Calculated properties

Q: What does DFT-HSE06 give for tetragonal Tl₂CdSnS₄ (I4̄2m, No. 121)?
A: The computed Eg is 1.54 eV.

Q: What does r²SCAN+rVV10 give for trigonal Rb₂In₃Br₉ (P3̄m1, No. 164)?
A: The magnetic moment per atom is 0.00 μB per atom.